Computed values

r2SCAN+rVV10 gives Sr3Bi2Te2S4 (R-3m, rhombohedral) a formation energy of -1.50 eV per atom. DFT-r2SCAN gives Rb3Sc(OH)6 (R-3c, rhombohedral) an elastic constant (C11) of 52.4 GPa, an elastic constant (C12) of 25.5 GPa, an elastic constant (C13) of 13.4 GPa, an elastic constant (C33) of 37.7 GPa, an elastic constant (C44) of 10.5 GPa and an elastic constant (C14) of -3.4 GPa. DFT-r2SCAN gives MoNi9Si2 (P4/mmm) a unscreened plasma energy of free electrons of 2.62 eV, a least unscreened plasma energy over polarisations of 1.67 eV, a lowest plasmon of 19.18 eV, a plasmonic quality −ε1/ε2 at 633 nm of 0.28, a sunlight absorbed by an opaque piece of 35 % and a daylight through a 10 nm film of 15 %. DFT-r2SCAN gives Sr2Rh3CuSn4 (P-4m2, tetragonal) a formation energy of -0.57 eV per atom. r2SCAN+U gives BaSrCu3CmO7 (Pmm2) a states at Fermi level with spin-orbit coupling of 0.23 per eV per atom. DFT-r2SCAN predicts that Rb2BiCu3F12 (R-3m) has a magnetisation of 0.17 T and a spin polarisation at Fermi level of -100 %. r2SCAN+rVV10 gives FrZnBi (P-6m2, hexagonal) an interband ε2 (3 eV) of 10 and an interband ε2 (5 eV) of 3.6. r2SCAN+rVV10 gives GaSe2 (Pm, monoclinic) a bulk over shear modulus of 2.27, a longitudinal sound speed of 2.81 km/s, a transverse sound speed of 1.48 km/s, a mean sound speed of 1.66 km/s, a Debye temperature of 168 K and a minimum lattice thermal conductivity of 0.37 W/(m K). DFT-r2SCAN predicts that La2Pd9Ag (P4/mmm, tetragonal) has a plasma frequency of 3.42 eV, a rms Fermi velocity of 3.37 ×10⁵ m/s, a resistivity times mean free path of 18.8 ×10⁻¹⁶ Ω m², a lowest plasma frequency of 2.94 eV, a highest plasma frequency of 3.64 eV and a resistivity times mean free path along best axis of 17.3 ×10⁻¹⁶ Ω m². DFT-r2SCAN predicts that CaY3Ni8 (R3m, rhombohedral) has a formation energy of -0.31 eV per atom. r2SCAN+U predicts that Ca2MnScO6 (P21/c) has a volume of 11.4 Å³ per atom. r2SCAN + spin-orbit coupling gives InGeO3 (P-31m, trigonal) a valence spin splitting of 0.00 meV, a valence spin splitting coefficient α of 0.00 eV Å, a conduction spin splitting of 0.00 meV and a conduction spin splitting coefficient α of 0.00 eV Å. DFT-r2SCAN gives TiNbNi2 (P4/mmm, tetragonal) a plasma frequency of 5.23 eV, a rms Fermi velocity of 4.27 ×10⁵ m/s, a resistivity times mean free path of 8.23 ×10⁻¹⁶ Ω m², a lowest plasma frequency of 3.43 eV, a highest plasma frequency of 5.92 eV and a resistivity times mean free path along best axis of 6.31 ×10⁻¹⁶ Ω m². DFT-r2SCAN predicts that tin-119 Mössbauer spectra of Cu2Au2Sn (P4/mbm, tetragonal) has an isomer shift against CaSnO3 or SnO2 (Sn) of 2.30 mm/s, a quadrupole splitting (Sn) of 0.08 mm/s, a field gradient Vzz (Sn) of -1.02 ×10²¹ V/m² and a field gradient's asymmetry (Sn) of 0.00. DFT-r2SCAN gives Sc6CoP2 (P-62m, hexagonal) a volume of 18.8 Å³ per atom. DFT-r2SCAN predicts that Ca8IrAu2 (Cm, monoclinic) has a formation energy of -0.42 eV per atom.